[DD-RSH-CAM] rutile MgF2 (P42/mnm), interstitial Cu (remark: a lower state may be missing; less sure for a partly filled d or f shell; the host's gap may be too wide; this method missed its lab check): (2+/+) CTL above the VBM = 8.19 eV, (2+/+) CTL below the CBM = 6.02 eV, (+/-) CTL above the VBM = 11.83 eV, (+/-) CTL below the CBM = 2.37 eV
[PBEsol] alpha-cobalt metal, Sb(Co) defect: site-projected magnetic moment at the solute, μ_solute = -0.1 Bohr magnetons, total magnetization change on defect formation = -4.1 Bohr magnetons
[HSE06 on r²SCAN geometries] InGaZnO4 with an amorphous structure, O atom (bonded to 2 In and 1 Ga; 3.17 Å from the defect) at an O vacancy (charge 0; the missing O was bonded to 2 Ga and 1 Zn; nearest metals Ga at 1.6 Å, Zn at 1.6 Å, Ga at 1.7 Å, Zn at 3.1 Å and In at 3.3 Å) (remark: such values missed their lab check; a learned potential made the glass): nuclear quadrupole coupling constant C_Q of ¹⁷O = 5.15 MHz
[rev-vdW-DF2//r²SCAN+rVV10] amorphous Ta2O5 with 4.7 OH/nm², reaction [C4H9S]* + Ru(EtCp)2 → EtCp* + [C4H9S]Ru(EtCp) (Ru(EtCp)2 = bis(ethylcyclopentadienyl)ruthenium) at a full inhibitor layer of butanethiol (bound by BuSH + OH* → C4H9S* + H2O; 3.1 per nm²), 1.27 nm² supercell (remark: not checked against measurements; one patch of a glass that a learned potential made; the separated products may be too high; the slab has a lower form): reaction energy from the separated reactants to the separated products = 1.59 eV
[RPBE-D3//r²SCAN+rVV10] cyclohexene adsorbed on α-cristobalite SiO2(101) with 4.9 single silanols per nm², coverage 0.61 per nm², intact (remark: the same calculation in r2SCAN+rVV10 missed its lab check): adsorption energy (negative if bound) = -0.59 eV
[transition-state theory on HSE06-D3(BJ)//r²SCAN+rVV10] hydroxylated m-ZrO2(-111) with 4.5 bridging OH/nm², reaction O-H* + MoOF4 → O-MoF4(OH)*, in-plane cell area 1.33 nm², pressure of the gas 10 Pa (remark: r2SCAN+rVV10 missed its lab check on sticking probabilities; includes a rearrangement of the surface; other bonds change too; with estimated vibrations): log10 of the forward rate constant from the adsorbed state (s⁻¹) at 250 °C = -3.0
[CCSD(T)//ωB97X-D3(BJ)] dissociative (e,2e) reaction of gas-phase TiOI2 leading to neutral TiI2 and the O⁺ ion (remark: not checked against measurements; a large triples correction): 0 K thermochemical threshold energy = 20.29 eV
[PBE0-D3(BJ)/SMD//B3LYP-D4 with no outer waters and a literature proton hydration energy] the aqueous equilibrium [TiF(OH)(H2O)4]²⁺ ⇌ [TiOF(H2O)4]⁺ + H⁺ (remark: the same calculation in ωB97M-V/SMD missed its lab check; the method's mean absolute error on like measurements is 4.1 log units): pKa value at 25 °C = -6.2
[transition-state theory on ωB97M-V//r²SCAN+rVV10] amorphous Al2O3 with 7.2 OH/nm², reaction Si(nBu)(OH)3 → C4H11O3Si* + H* (by O-H scission; Si(nBu)(OH)3 = butyltrihydroxysilane), in-plane cell area 1.11 nm², pressure of the gas 10 Pa (remark: r2SCAN+rVV10 missed its lab check on sticking probabilities; crowded by its periodic images; one patch of a glass that a learned potential made; the slab has a lower form): log10 of the forward rate constant from the adsorbed state (s⁻¹) at 250 °C = 7.9
[scalar-relativistic Hartree-Fock] isolated H⁰–K⁰ atom pair, classical trajectories on the repulsive branch of the lowest potential curve found, at the stated c.m. energy (remark: not checked against measurements): momentum transfer cross-section σmt at a collision energy of 100 eV = 0.846 Å², momentum transfer cross-section σmt at a collision energy of 300 eV = 0.347 Å², momentum transfer cross-section σmt at a collision energy of 1000 eV = 0.0970 Å², momentum transfer cross-section σmt at a collision energy of 3000 eV = 0.0251 Å²
[PBEsol on rescaled r²SCAN geometries] Mo (molybdenum) (No. 229), unsupported (110) film with a thickness of 0.67 nm, made, 3 ML, T = 300 K, I ∥ [1-1-1] (remark: not checked against measurements): ballistic electrical conductance per unit width with a rigid -0.2 eV shift of the Fermi level = 15.4 G₀/nm, ballistic electrical conductance per unit width with a rigid -0.1 eV shift of the Fermi level = 14.6 G₀/nm, ballistic electrical conductance per unit width with a rigid +0.1 eV shift of the Fermi level = 14.5 G₀/nm, ballistic electrical conductance per unit width with a rigid +0.2 eV shift of the Fermi level = 14.9 G₀/nm
[transition-state theory on optB88-vdW//r²SCAN+rVV10] bare W(110), reaction CHO2* → H* + CO2 at a full inhibitor layer of HCOOH (bound by HCOOH → CHO2* + ½ H2; 7.4 per nm²), 1.48 nm² cell (remark: r2SCAN+rVV10 missed its lab check on layers' densities and losses; a higher saddle may lie on the way; the loss may only thin the layer): base-10 logarithm of the per-site net rate in s⁻¹ at 150 °C, assuming no competing reactions = -4.0, base-10 logarithm of the per-site net rate in s⁻¹ at 250 °C, assuming no competing reactions = -0.6, base-10 logarithm of the per-site net rate in s⁻¹ at 350 °C, assuming no competing reactions = 1.8, base-10 logarithm of the per-site net rate in s⁻¹ at 450 °C, assuming no competing reactions = 3.4
[transition-state theory on optB88-vdW//r²SCAN+rVV10] amorphous Si3N4 with 4.3 NH2 and 4.3 NH per 100 Å² of surface, reaction N-H* + MoO2Cl2 → N-MoO2Cl* + HCl at a full inhibitor layer of methanesulfonic acid (bound by MeSO3H + NH2* → CH3SO3* + NH3; 3.4 per nm²), in-plane cell area 1.16 nm², pressure of the gas 10 Pa (remark: not checked against measurements; its edge-sharing tetrahedra may be unusually reactive; one patch of a glass that a learned potential made; the slab has a lower form; with estimated vibrations): base-10 logarithm of the per-site net rate in s⁻¹ at 250 °C, assuming no competing reactions = -9.8, base-10 logarithm of the per-site net rate in s⁻¹ at 400 °C, assuming no competing reactions = -7.8, base-10 logarithm of the per-site net rate in s⁻¹ at 550 °C, assuming no competing reactions = -6.4
[rev-vdW-DF2] Al(C2H5)(ads) on (Al,Sc)-terminated Al3Sc(111) with preadsorbed Al (13.8 nm⁻²), surface cell area 1.16 nm²: shortest Al(adsorbate)–Al(surface) bond length = 2.59 Å, internal Al-C bond length of the adsorbate = 1.98 Å, internal C-H bond length of the adsorbate = 1.10 Å, C–C bond distance in the adsorbate = 1.54 Å
[CCSD(T)//ωB97X-D3(BJ)] gas-phase ion-pair formation e⁻ + GeH3(SiMe3) → GeH3⁻ + SiMe3⁺ + e⁻ (remark: not checked against measurements): 0 K thermochemical threshold energy = 7.91 eV
[r²SCAN+rVV10] tetragonal P42/nmc Hf0.5Zr0.5O2 with Mg substituting 3.12% of the cation sites and charge-compensating vacancies on 1.56% of the O sites, εxx = εyy = -2% referred to the polar phase's (111) plane, this phase's own lowest-energy orientation, one SQS realization, Zr16Hf15MgO63 (remark: the tetragonal cell is distorted, and is tetragonal only on average): density = 8.046 g/cc, effective infrared-active mode frequency = 254 1/cm
[HSE06 on r²SCAN geometries] Si3Ge (P-4m2) with P on 3.12% of the Ge sites (3.8×10²⁰ cm⁻³), ordered alloy, periodic array of neutral dopants, at the undoped r2SCAN lattice, no spin-orbit coupling (remark: this method missed its lab check; the sampled k-points may miss some valleys): EF − EV = 1.149 eV, optical effective mass of electrons m*_opt = 0.422 m_0, unscreened Drude plasma energy = 1.11 eV
[HSE06] diamond cubic elemental silicon, Zr(i) defect, global-minimum configuration found for each charge state (remark: the spin is unsure): formation energy relative to the unstrained crystal at -1.5% hydrostatic volume strain, charge +1, Fermi energy at the valence band edge = 148 meV, formation energy relative to the unstrained crystal at +1.5% hydrostatic volume strain, charge +1, Fermi energy at the valence band edge = -141 meV, ΔEf at -2% biaxial strain in the (001) plane, lowest-energy defect orientation, q = +1, EF = E_VBM = 348 meV, ΔEf at +2% biaxial strain in the (001) plane, lowest-energy defect orientation, q = +1, EF = E_VBM = -62 meV, formation energy at -1% strain under [110] uniaxial stress relative to the unstrained crystal, charge state +1, energetically most favourable orientation, Fermi level at the valence band maximum = 128 meV, formation energy at +1% strain under [110] uniaxial stress relative to the unstrained crystal, charge state +1, energetically most favourable orientation, Fermi level at the valence band maximum = -19 meV
[r²SCAN+rVV10] clean (110) surface of InP, reaction Mg(C5H5)2(g) → MgC5H5* + C5H5* (dissociative adsorption; MgC5H5 goes to the P atom and C5H5 to the In atom) at two bonded surface atoms (bare In and bare P), 1.47 nm² surface cell: formed Mg-P bond length in the final state (FS) = 2.68 Å, formed C-In bond length in the final state (FS) = 2.50 Å
[r²SCAN+rVV10] freestanding (101)-oriented Hf0.5Zr0.5O2 thin film 8 cation layers thick, cut from the ferroelectric orthorhombic Pca2_1 phase, polarization along c, alternating Hf and Zr planes, 2 O per 37 Å² cell on each surface replaced by 2 F each (remark: the same calculation in HSE06 missed its lab check; it may have no barrier to the lower form; only metastable; the k-mesh can miss a band edge): ionisation potential from the bulk valence band maximum at the positively polarised face = 7.95 eV, ionisation potential from the bulk valence band maximum at the negatively polarised face = 9.76 eV
[B3LYP-D4/C-PCM] Si(GeH3)(SiH3)(OH)-SiH3 (solvent: water), dash indicates the target bond, before onset of attack: Si–Si(leaving group) distance = 2.345 Å
[ωB97X-D3(BJ)] pre-abstraction complex for MoO2I2 + CH3 → MoO2I + CH3I (gas phase), multiplicity: doublet: Mo–I distance (bond broken in the reaction) = 2.57 Å, Mayer bond order for the molybdenum–iodine bond that undergoes cleavage in the reaction = 1.13, r(C–I) for the bond made in the reaction = 3.87 Å, MBO(C–I) for the bond formed during the reaction = 0.00
[LAK] Al on Ta's site in a stack of amorphous Al2O3 between TaN(001) electrodes with 4.8 more O per nm², in the electrode's outer plane at interface 1, at a site bonded to 5 N + 1 O, 8.0×10¹³ per cm² (remark: one site in one model; not checked against measurements): formation energy at the electrode's Fermi level (against fcc Al and bcc Ta) = -0.80 eV
[LDA] ML NbOBr2 (structure type: NbOI2), at -2% strain along the halogen-bridged axis with the other axis held, relaxed from a polar start (remark: not checked against measurements; it has no polar well): VBM energy with the top-side vacuum level set to zero = -5.832 eV, conduction band edge Ec relative to the vacuum level on the upper side = -5.150 eV
[RPBE//r²SCAN+rVV10] otherwise bare anatase TiO2(101) slab carrying 3.4 adsorbed HF per nm², 1.16 nm² surface cell (remark: a rebuilt layer, which a real surface needn't reach): vacuum level shift relative to the unmodified surface, referenced to the electrostatic potential deep in the slab = 0.15 eV
[ωB97X-D3(BJ)] transition state of the gas-phase reaction Ru(C2H5)Cp(CO)2 + SiH3OH → Ru(OSiH3)Cp(CO)2 + C2H6, singlet path; second reactant: a molecular model of a lone silanol, in its smallest model; surface modeled: silica: absolute frequency of the imaginary mode = 1103 1/cm, bond length d_Ru–H of the additional bond between the two reacting species = 1.97 Å, bond order (Mayer) of the additional Ru···H bonding interaction between the reactants = 0.14, overall charge on the first reactant's atoms by Hirshfeld (stockholder) partitioning = 0.13 e
[r2SCAN] Lu-substituted m-phase HfO2 (P21/c) with a Lu cation fraction of 12.5% and a compensating O-vacancy fraction of 3.12%, cell and ions relaxed to zero stress, single Hf28Lu4O62 SQS cell (remark: not checked against measurements): ΔE relative to the polar Pca2_1 phase = -43.6 meV per formula unit
[ωB97M-V//ωB97X-D3(BJ)] Cl⁻ formation from gaseous ZrCl2Br2 by electron-induced ion-pair dissociation, leaving ZrClBr2⁺ (remark: not checked against measurements): 0 K thermochemical threshold energy = 9.04 eV
[BEEF-vdW on rescaled rev-vdW-DF2 geometries] fluorine outdiffusion at the silicon-terminated (111) surface of C54 TiSi2, axes a < b < c, 1.5 F atoms/nm², from its most stable site up to 2.15 Å deep to that on the surface (remark: not checked against measurements; the clean surface is partly reconstructed): overall classical barrier height (ZPE excluded) = 0.01 eV
[ωB97M-V//ωB97X-D3(BJ)] gaseous TiH2(SH), name: dihydrido(sulfanyl)titanium (remark: not checked against measurements): adiabatic IE with rearrangement upon ionization = 7.13 eV
[HISS] an O vacancy near the interface of SiO2 on the polar faces of 4H-SiC, 0.4 Å into the amorphous SiO2 from interface 2, the C face, (000-1), of 4H-SiC against SiO2, total charge +1, reaction: among the atoms of Si-H-C, a step that breaks C-H and forms C-Si and O-H (remark: one path at one site in one model; a more direct path may be much lower; the products have a lower arrangement; not checked against measurements): reverse barrier = 0.49 eV
[LAK with a full core hole on r²SCAN geometries] amorphous indium gallium zinc oxide with an atomic ratio of In:Ga:Zn = 1:3:2, O atom (of a hydroxyl; neighbours Zn at 2.00 Å (which has 4 O), Zn at 2.06 Å (4 O), In at 2.26 Å (5 O); H at 1.000 Å; 1.0 Å from the defect) at interstitial H (charge +1; as a hydroxyl; nearest metals Zn at 2.5 Å, In at 2.5 Å, Ga at 2.5 Å, Zn at 2.6 Å and In at 2.7 Å), 1 eV broadening applied, energy calibrant: measured ZnO peak (remark: such values missed their lab check; a learned potential made the glass): oxygen K-edge photoabsorption onset (defined by σ reaching 0.25 Mb) = 533.17 eV, absorption-weighted mean photon energy ⟨E⟩ at the O K edge from 528 to 548 eV = 539.80 eV, energy of the 1st of 3 peaks in the oxygen K-edge X-ray absorption spectrum = 534.2 eV, energy of the 2nd of 3 peaks in the O K-edge XANES = 537.0 eV, O K-edge XANES peak position (peak 3 of 3) = 540.5 eV